DFT results

## BaCa3BiTe2Br (Immm)
PET-OMat-S (machine-learned potential) results
aggregate shear-wave velocity V<sub>S</sub>: 1.937 km/s
Θ<sub>D</sub> (elastic): 193.6 K

## calcium zirconium nitride CaZrN<sub>2</sub> (R-3m)
hybrid DFT (HSE06) results
volume per atom: 13.2 Å³ per atom

## silver copper chloride Ag<sub>3</sub>CuCl<sub>4</sub> (I-42m), +3.6% biaxial strain in the (100) plane, other dimensions held
DFT (PBEsol) results
calculated lowest direct band-gap energy E<sub>dir</sub>: 0.367 eV

## intermetallic TiNbRuAl<sub>5</sub> (P4/mmm)
DFT (PBEsol) results
remark: without LO-TO splitting
highest optical phonon frequency at Γ: 355 cm-1

## TiLuNO<sub>2</sub> (I2<sub>1</sub>2<sub>1</sub>2<sub>1</sub>)
MACE-MPA-0 (machine-learned potential) results
volume per atom: 11.6 Å³ per atom

## ordered In$_{0.25}$Ga$_{0.25}$Al$_{0.5}$N (I-4, #82), under biaxial strain of +3% in the (001) plane, other dimensions fixed
DFT (r2SCAN) results
ΔE vs. the undeformed cell: 25.37 meV per atom
average in-plane normal stress (+ tensile, − compressive): 11.07 GPa

## Ta2Cu2Si2AsP (P4mm)
PET-OMat-S (machine-learned potential) results
Voigt–Reuss–Hill shear modulus: 46.42 GPa
VRH Young's modulus: 126.4 GPa
C<sub>11</sub>: 229.0 GPa
C<sub>12</sub>: 148.0 GPa
C<sub>13</sub>: 107.5 GPa
C<sub>33</sub>: 201.8 GPa

## 3R-WS<sub>2</sub> (R3m)
DD-RSH-CAM results
calculated lowest direct band-gap energy E<sub>dir</sub>: 2.368 eV
observed: smallest direct gap 2.06 eV (3R, 77 K, A exciton transition energy, exciton binding not added)

## Na4Mg2Zn2SbAs3 (Fmm2)
DFT (r2SCAN) results
formation energy: -0.50 eV/atom

## TiPb2O6 (P-31m)
SevenNet-0 (machine-learned potential) results
formation energy: -1.46 eV/atom

## intermetallic IrRh<sub>7</sub> (Fm-3m)
PET-MAD-S 1.6 (machine-learned potential) results
lowest q = 0 optical phonon frequency ν<sub>opt</sub> (minus sign if imaginary): 113.3 cm-1

## mercury beryllium sulfide Hg<sub>2</sub>Be<sub>3</sub>S<sub>5</sub> (R3m)
PET-OMat-S (machine-learned potential) results
volume per atom: 18.8 Å³ per atom

## intermetallic Sc<sub>3</sub>NiCu<sub>2</sub> (Cmmm)
r2SCAN+rVV10 results
DOS within ~0.2 eV of E<sub>F</sub>: 0.637 states/eV per atom

## AlBNP (Pmc21), +1.5% biaxial strain in the (100) plane
PBE0 results
calculated lowest direct band-gap energy E<sub>dir</sub>: 2.651 eV

## beryllium cadmium telluride BeCd<sub>2</sub>Te<sub>3</sub> (Cc)
HISS results
calculated band gap: 2.62 eV

## MgCdS2 (R3m), +1.5% biaxial strain in the (0001) plane, other dimensions held
mBEEF results
calculated lowest direct band-gap energy E<sub>dir</sub>: 2.671 eV